Simulation summary

harmonic transition-state theory on optB88-vdW//rev-vdW-DF2 gives the reaction Ru(cymene)(chd)* → Ru(cyclo[C(CH(CH3)2)CHCHC(CH2)CHCH])(chd)* + H* on Ru(0001) precovered with 3.8 NH per nm² (1.59 nm² cell, chd: 1,3-cyclohexadiene, cymene: p-cymene) (remark: the same calculation in rev-vdW-DF2 missed its lab check on clean surfaces' barriers; may be too fast, as any rise to the separated fragments isn't counted) a log10(k_f/s⁻¹) at 200 °C of 6.8, a log10(k_f/s⁻¹) at 300 °C of 7.8 and a log10(k_f/s⁻¹) at 400 °C of 8.6.
harmonic transition-state theory on optB88-vdW//rev-vdW-DF2 gives dissociation of adsorbed CHNH into CNH* and H* on Al-terminated RuAl(100) (remark: the same calculation in rev-vdW-DF2 missed its lab check on barriers) a log10(k_f/s⁻¹) at 200 °C of 2.4, a log10(k_f/s⁻¹) at 300 °C of 4.2, a log10(k_f/s⁻¹) at 400 °C of 5.5 and a log10 of the reverse rate coefficient in s⁻¹ per surface site at 300 °C, for unit coverages of the reacting species of 9.3.